Q: What does transition-state theory on optB88-vdW//r2SCAN+rVV10 give for the reaction [C4H7O]* + Ru(tmm)(CO)3 → [C4H7O]Ru(tmm)(CO)2* + CO (Ru(tmm)(CO)3 = tricarbonyl(trimethylenemethane)ruthenium) at a full inhibitor layer of butanal (bound by butanal → C4H7O* + ½ H2; 4.0 per nm²), less one molecule per cell, on bare (110) face of tungsten (surface cell area 1.48 nm², p = 10 Pa) (remark: not checked against measurements; from a constrained structure, not a true saddle; the product can fall back, so it assumes a further step that takes 1 s; with estimated vibrations)?
A: The log10 of the net rate per site in s⁻¹ at 150 °C, for this reaction in the absence of competing ones is -6.2, the log10 of the net rate per site in s⁻¹ at 250 °C, for this reaction in the absence of competing ones is -5.1 and the log10 of the net rate per site in s⁻¹ at 350 °C, for this reaction in the absence of competing ones is -4.2.

Q: What does transition-state theory on optB88-vdW//r2SCAN+rVV10 give for the reaction [C2F3O2]* + Ru(EtCp)2 → EtCp* + [C2F3O2]Ru(EtCp)* (Ru(EtCp)2 = bis(ethylcyclopentadienyl)ruthenium) at a full inhibitor layer of CF3COOH (bound by CF3COOH → C2O2F3* + ½ H2; 6.3 per nm²), less one molecule per cell, on bare (0001) face of ruthenium (surface cell area 1.57 nm², p = 10 Pa) (remark: not checked against measurements; from a constrained structure, not a true saddle; the final products' energy is unknown; with estimated vibrations)?
A: The log10 of the net rate per site in s⁻¹ at 150 °C, for this reaction in the absence of competing ones is -55.0, the log10 of the net rate per site in s⁻¹ at 250 °C, for this reaction in the absence of competing ones is -44.7 and the log10 of the net rate per site in s⁻¹ at 350 °C, for this reaction in the absence of competing ones is -37.8.

Q: What does transition-state theory on ωB97M-V//r2SCAN+rVV10 give for the reaction Hf(NMe2)4 → HfC8H24N4(H)* (in which the surface's O-H bond parts, with what it took from the surface in brackets; Hf(NMe2)4 = tetrakis(dimethylamido)hafnium) at a full inhibitor layer of 2,2,6,6-tetramethyl-3,5-heptanedione (enol) (bound by Hthd + OH* → C11H19O2* + H2O; 1.7 per nm²) on amorphous HfO2 with 6.7 OH/nm² (surface cell area 1.19 nm², p = 10 Pa) (remark: not checked against measurements; one patch of a glass that a learned potential made; the product can fall back, so it assumes a further step that takes 1 s; with estimated vibrations)?
A: The log10 of the net rate per site in s⁻¹ at 150 °C, for this reaction in the absence of competing ones is -15.5, the log10 of the net rate per site in s⁻¹ at 250 °C, for this reaction in the absence of competing ones is -15.7 and the log10 of the net rate per site in s⁻¹ at 350 °C, for this reaction in the absence of competing ones is -16.5.

Task: estimate the transition-state theory on optB88-vdW//r2SCAN+rVV10 result for the reaction O-H* + Ru(cymene)(chd) → O-Ru(cymene)(chd·H)* (Ru(cymene)(chd) = (1,3-cyclohexadiene)(p-cymene)ruthenium) at a full inhibitor layer of bis(dimethylamino)dimethylsilane (bound by SiMe2(NMe2)2 + H* → SiC4H12N* + C2H7N; 2.1 per nm²) on amorphous SiO2 with 4.1 OH per nm² (1.45 nm² cell, gas at 10 Pa) (remark: not checked against measurements; an unconfirmed saddle; one patch of a glass that a learned potential made; the product can fall back, so it assumes a further step that takes 1 s; the slab has a lower form; with estimated vibrations).
Answer: log10 of the net rate per site in s⁻¹ at 150 °C, for this reaction in the absence of competing ones -21.9, log10 of the net rate per site in s⁻¹ at 250 °C, for this reaction in the absence of competing ones -20.8 and log10 of the net rate per site in s⁻¹ at 350 °C, for this reaction in the absence of competing ones -20.1

Q: What does transition-state theory on rev-vdW-DF2//r2SCAN+rVV10 give for the reaction Ru(chd)(CO)2* + H2 → RuH(CO)2(chd·H)* (and then RuC8H10O2 leaves to the gas) on amorphous Si3N4 with 4.3 NH2 and 4.3 NH per nm², carrying the product of Ru(chd)(CO)3 → Ru(chd)(CO)2* + CO (1.16 nm² cell, gas at 10 Pa) (remark: not checked against measurements; an upper limit; its edge-sharing tetrahedra may be unusually reactive; one patch of a glass that a learned potential made; the slab has a lower form)?
A: The log10 of the net rate per site in s⁻¹ at 150 °C, for this reaction in the absence of competing ones is -5.1, the log10 of the net rate per site in s⁻¹ at 250 °C, for this reaction in the absence of competing ones is -3.4, the log10 of the net rate per site in s⁻¹ at 350 °C, for this reaction in the absence of competing ones is -2.2 and the log10 of the net rate per site in s⁻¹ at 450 °C, for this reaction in the absence of competing ones is -1.4.

Task: estimate the transition-state theory on optB88-vdW//r2SCAN+rVV10 result for the reaction O-H* + MoCl5 → O-MoCl4* + HCl at a full inhibitor layer of ethanol (bound by EtOH + OH* → C2H5O* + H2O; 5.4 per nm²) on amorphous Al2O3 with 7.2 OH/nm² (surface cell area 1.11 nm², p = 10 Pa) (remark: not checked against measurements; from a constrained structure, not a true saddle; one patch of a glass that a learned potential made; the slab has a lower form; with estimated vibrations).
Answer: log10 of the net rate per site in s⁻¹ at 250 °C, for this reaction in the absence of competing ones -11.5, log10 of the net rate per site in s⁻¹ at 400 °C, for this reaction in the absence of competing ones -9.5 and log10 of the net rate per site in s⁻¹ at 550 °C, for this reaction in the absence of competing ones -8.2

Q: What does transition-state theory on r2SCAN+rVV10 give for the reaction [C5H8O2]H* + RuO4 → [C5H8O2]ORuO2(OH)* at a full inhibitor layer of pivalic acid (bound by tBuCOOH → C5H9O2* + ½ H2; 3.9 per nm²) on clean (100) surface of TiN (surface cell area 1.78 nm², p = 10 Pa) (remark: not checked against measurements; an unconfirmed saddle; each molecule is taken to wait as the bound ion; its electronic state is in doubt; the adsorbed precursor is ionized, so this holds only at about one per cell; the reference layer relaxed to a lower form; with estimated vibrations)?
A: The log10 of the net rate per site in s⁻¹ at 150 °C, for this reaction in the absence of competing ones is -6.7, the log10 of the net rate per site in s⁻¹ at 250 °C, for this reaction in the absence of competing ones is -4.8 and the log10 of the net rate per site in s⁻¹ at 350 °C, for this reaction in the absence of competing ones is -4.3.

Task: estimate the transition-state theory on optB88-vdW//r2SCAN+rVV10 result for the reaction [C4H9S]* + AlCl3 → Cl* + [C4H9S]AlCl2 at a full inhibitor layer of butanethiol (bound by BuSH → C4H9S* + ½ H2; 6.1 per nm²) on bare Cu(111) (1.48 nm² cell, gas at 10 Pa) (remark: not checked against measurements; with estimated vibrations).
Answer: log10 of the net rate per site in s⁻¹ at 150 °C, for this reaction in the absence of competing ones -19.9, log10 of the net rate per site in s⁻¹ at 250 °C, for this reaction in the absence of competing ones -15.9 and log10 of the net rate per site in s⁻¹ at 350 °C, for this reaction in the absence of competing ones -13.3

Task: estimate the transition-state theory on ωB97M-V//r2SCAN+rVV10 result for the reaction Ge-H* + SiMe3(NMe2) → Ge-SiMe3* + HNMe2 (SiMe3(NMe2) = (dimethylamino)trimethylsilane) on Si0.5Ge0.5(100), with OH on each dimer's Si and H on its Ge, on alternate sides of the row (surface cell area 1.22 nm², p = 10 Pa) (remark: r2SCAN+rVV10 missed its lab check on sticking probabilities; one random arrangement of the alloy; with estimated vibrations).
Answer: log10 of the net rate per site in s⁻¹ at 150 °C, for this reaction in the absence of competing ones -8.3, log10 of the net rate per site in s⁻¹ at 250 °C, for this reaction in the absence of competing ones -7.1, log10 of the net rate per site in s⁻¹ at 350 °C, for this reaction in the absence of competing ones -6.3 and log10 of the net rate per site in s⁻¹ at 450 °C, for this reaction in the absence of competing ones -5.7

Q: What does transition-state theory on ωB97M-V//r2SCAN+rVV10 give for the reaction GeH4 → GeH3* + H* (opening one of the surface's Si-Si bonds) on Si(100)-(2×1) with Cl-Si-Si-Cl surface dimers (one Cl per dimer atom) (surface cell area 1.18 nm², p = 10 Pa) (remark: r2SCAN+rVV10 missed its lab check on sticking probabilities; an approximate top, which may be no true saddle; the product can fall back, so it assumes a further step that takes 1 s)?
A: The log10 of the net rate per site in s⁻¹ at 150 °C, for this reaction in the absence of competing ones is -24.4, the log10 of the net rate per site in s⁻¹ at 250 °C, for this reaction in the absence of competing ones is -19.3, the log10 of the net rate per site in s⁻¹ at 350 °C, for this reaction in the absence of competing ones is -15.8 and the log10 of the net rate per site in s⁻¹ at 450 °C, for this reaction in the absence of competing ones is -13.9.